Calculated properties

When Y_Al⁰ in Al2 Cu3 Y1 [P6/mmm, hexagonal] (supercell of 54 atoms) is calculated with rVV10, the density of states within about 0.4 eV of the Fermi energy is 0.454 states/eV per atom.

When Mn5 Nb1 V4(101) surface [P4/mmm, tetragonal] (5.6 Å slab) is calculated with r²SCAN, the ⟨d_NN⟩ is 2.289 Å, the z_max − z_min of the slab's atomic positions is 4.769 Å and the closest atom–atom distance is 2.192 Å.

When Vac_Cl⁰ (next to 6 Cs) in Cl5 Cs3 Mn1 [I4/mcm, tetragonal] (supercell of 36 atoms) is calculated with r²SCAN, the total magnetization of the cell is 19 Bohr magnetons and the largest local magnetic moment (spin contribution) is 4.321 Bohr magnetons.

When a neutral Mo-on-Se antisite (next to 3 Mo) in WMo3S4Se4 [Pmm2] (24-atom cell) is calculated with r²SCAN, the total magnetization of the cell is 2 Bohr magnetons and the largest local magnetic moment (spin contribution) is 1.958 Bohr magnetons.

We ran HISS on a 2D form of H2 Li1 N1 [C2/c, monoclinic] (1L) and found that its computed band-gap energy is 4.8 eV.

We ran r²SCAN on Bi1 N1 Y2 [P4/nmm, tetragonal] and found that its density of states within about 0.4 eV of the Fermi energy is 0.088 states/eV per atom.

We ran GGA-PBEsol on Ba1 O5 Pd1 Tb2(101) surface [P4/mbm, tetragonal] (4.3 Å slab) and found that its E_vac − E_VBM is 3.3 eV.

When a 2D form of Al1 Ga1 Se3 is calculated with r²SCAN, the cell parameter a is 3.788 Å, the b lattice parameter is 6.216 Å and the height difference Δz between the highest and lowest atoms is 7.185 Å.

We ran r2SCAN+rVV10 on Cr1 O4 Ru1(010) surface [Cmmm, orthorhombic] (9.6 Å slab) (remark: doubtful) and found that its net magnetic moment μ is 0.5 μB/atom.

We ran SevenNet-0 (machine-learned potential) on Ru substituting for Pt in L12 Fe3Pt [Pm-3m] (1 in 8) and found that its substitution energy E_sub is 0.5 eV.

We ran GGA-PBEsol on a neutral Zn vacancy in CaCu2Zn2 [I4/mmm] (25-atom cell, from the pure elements) and found that its E_form is 0.9 eV.

When SnGeTe2 [Cm] is calculated with HSE, the computed band-gap energy is 0.3 eV.